[r2SCAN+U+rVV10] Ga2FeCl6 in C2/c: electrons per atom (filled shells, Fe 3d) = 6.2, band centre from the valence band top (filled shells, Fe 3d) = -3.43 eV, electrons per atom (filled shells, Ga 4s) = 0.9, band centre from the valence band top (filled shells, Ga 4s) = -6.72 eV, electrons per atom (filled shells, Ga 4p) = 1.5, electrons per atom (filled shells, Cl 3p) = 5.4
[r2SCAN] MoZn2MgN4 in I-42m: quadrupole coupling size (Zn) = 0.679 MHz, highest NQR line (Zn) = 0.204 MHz, field gradient Vzz (Mo) = -1.19 ×10²¹ V/m², field gradient's asymmetry (Mo) = 0.00, quadrupole coupling size (Mo) = 0.634 MHz, highest NQR line (Mo) = 0.190 MHz
[r2SCAN+rVV10] CrLiK2Se4 in Fddd: magnetisation = 0.054 T, spin polarisation at Fermi level = 100 %
[r2SCAN+rVV10] Suzuki-phase MgNa6Br8: elastic constant (C11) = 44.9 GPa, elastic constant (C12) = 9.3 GPa, elastic constant (C44) = 10.6 GPa
[r2SCAN+rVV10 shifted to the HSE06 gap] Mg2Cs2Te2Se in C2/m: onset of direct absorption at 1 per μm = 3.56 eV, computed onset above band gap = 0.30 eV, onset of direct absorption at 10 per μm = 3.96 eV, direct absorption at 589 nm = 0.00 per μm, efficiency of an ideal solar cell 0.5 μm thick by direct absorption = 1.5 %
[r2SCAN] Rh6Zr5Hf in C2/m: wavelength (dip in reflectance) = 450 nm, reflectance (dip in reflectance) = 43 %
[r2SCAN] ZnPd6Ni2 in Fmmm: electrons per atom (filled shells, Ni 3d) = 8.7, band centre from the Fermi level (filled shells, Ni 3d) = -1.99 eV, electrons per atom (filled shells, Pd 4d) = 9.4, band centre from the Fermi level (filled shells, Pd 4d) = -2.77 eV, electrons per atom (filled shells, Zn 3d) = 10, band centre from the Fermi level (filled shells, Zn 3d) = -7.08 eV
[r2SCAN] LaScAs2O8 in P-3m1: nearest neighbours (As–O) = 1.67 Å, nearest neighbours (Sc–O) = 2.07 Å, nearest neighbours (La–O) = 2.57 Å
[r2SCAN] In2Rh2Y in P21/m: interband ε2 (3 eV) = 10, interband ε2 (5 eV) = 7.8
[r2SCAN+U+rVV10] TiCdCsCl6 in C2: mean Bader basin volume (Cs) = 38.9 Å³, mean Bader basin volume (Cd) = 15.8 Å³, mean Bader basin volume (Ti) = 9.6 Å³, mean Bader basin volume (Cl) = 32.1 Å³
[r2SCAN] GaCe3 in Pm-3m: reflectance (450 nm) = 61 %, reflectance (550 nm) = 67 %, reflectance (633 nm) = 66 %, reflectance (650 nm) = 66 %
[r2SCAN+rVV10] C20H22Br2N2O2 in P-1: mean Bader charge (C) = 0.11 e, mean Bader charge (H) = 0.20 e, mean Bader charge (O) = -1.23 e, mean Bader charge (N) = -1.34 e, mean Bader charge (Br) = -0.74 e